{"formula": "CdHgPCl", "sg": "R3m", "case": "sheet, 1 layer", "xc": "DFT (LDA)", "remark": "doubtful: the k-mesh, or the interpolation on it, may be too coarse", "work function [eV]": 4.5}
{"formula": "TaNb2C3(0 0 1) surface", "sg": "No. 71", "case": "19.0 Å thick", "xc": "DFT-PBE", "work function [eV]": 3.8}
{"formula": "Fe2NiO3(0 0 1) surface", "sg": "No. 139", "case": "19.5 Å thick", "xc": "DFT-PBE", "remark": "doubtful", "work function [eV]": 3.9}
{"formula": "δ-WN(11-20) surface", "case": "5.7 Å thick", "xc": "DFT-PBEsol", "work function [eV]": 4.5, "measured": "WN (phase not stated): work function = 5 eV"}
{"formula": "IrPtSi2(0 1 0) surface", "sg": "No. 26", "case": "12.0 Å thick", "xc": "DFT (LDA)", "work function [eV]": 4.8}
{"formula": "PdAl2(3 1 1) surface", "sg": "No. 225", "case": "5.3 Å thick", "xc": "DFT-PBEsol", "work function [eV]": 4.5}
{"formula": "Ge3C(1 0 0) surface", "sg": "No. 115", "case": "12.7 Å thick", "xc": "DFT-PBEsol", "work function [eV]": 4.4}
{"formula": "CoC2N2S2", "sg": "No. 12", "case": "ultrathin sheet, 1L", "xc": "rev-vdW-DF2", "work function [eV]": 4.8}
{"formula": "ordered Ta0.5Nb0.5C(11-20) surface", "sg": "No. 187", "case": "7.5 Å thick", "xc": "DFT-PBE", "work function [eV]": 3.9}
{"formula": "NiIn2", "sg": "I4/mcm", "case": "(101) surface, 6.3 Å film", "xc": "DFT (r2SCAN)", "work function [eV]": 4.3}
{"formula": "HfAl", "case": "(11-20) film, about 8 Å thick, with Mg for the outermost Al", "xc": "DFT (r2SCAN)", "work function [eV]": 3.3}
{"formula": "Ta2NbC3", "sg": "Immm", "case": "(010) surface, 4.4 Å film", "xc": "DFT-PBE", "work function [eV]": 3.5}
{"formula": "orthorhombic MnP(0 0 1) surface", "sg": "No. 62", "case": "8.8 Å thick", "xc": "DFT-PBE", "work function [eV]": 4.9}
{"formula": "trigonal Te", "sg": "P3221", "case": "(10-11) surface, 5.3 Å film", "xc": "DFT-PBEsol", "work function [eV]": 4.6, "measured": "Te (P3121): work function = 4.73 eV (thermal work function)"}
{"formula": "RuNiSi4(1 0 1) surface", "sg": "No. 123", "case": "12.7 Å thick", "xc": "DFT-PBEsol", "work function [eV]": 5.0}
{"formula": "beta-brass (CuZn)", "sg": "No. 221", "case": "(1 1 0) face, 6.2 Å thick", "xc": "PBE+D3", "work function [eV]": 4.6}
{"formula": "Fe(1 1 1) surface", "sg": "No. 225", "case": "5.9 Å thick", "xc": "DFT-PBE", "remark": "doubtful", "work function [eV]": 5.2, "measured": "Fe (bcc, Im-3m): work function = 4.81 eV (single crystal, (111) face, photoemission)"}
{"formula": "Sc2In3AlN6", "case": "(010) film, about 10 Å thick (on the ordered crystal's own axes), with Sb for the outermost N", "xc": "DFT (LDA)", "work function [eV]": 5.0}
{"formula": "LiCoO2(1 1 0) surface", "sg": "No. 123", "case": "6.3 Å thick", "xc": "DFT-PBE", "work function [eV]": 4.7, "measured": "LiCoO2 (R-3m): work function = 4.36 eV (p-type)"}
{"formula": "LaCu2Ge2(1 0 0) surface", "sg": "No. 139", "case": "8.5 Å thick", "xc": "DFT-PBE", "work function [eV]": 3.9}
{"formula": "VRuN(1 0 0) surface", "sg": "No. 119", "case": "4.0 Å thick", "xc": "DFT (r2SCAN)", "work function [eV]": 4.2}
{"formula": "CuGaAl", "case": "film, in (110) orientation,, roughly 8 angstroms thick", "xc": "DFT-PBEsol", "work function [eV]": 4.7}
{"formula": "Si2C(1 0 0) surface", "sg": "No. 44", "case": "4.8 Å thick", "xc": "DFT-PBE", "work function [eV]": 5.2}
{"formula": "Ti2Mo2CN", "sg": "I-4m2", "case": "(100) surface, 6.3 Å film", "xc": "DFT-PBEsol", "work function [eV]": 4.1}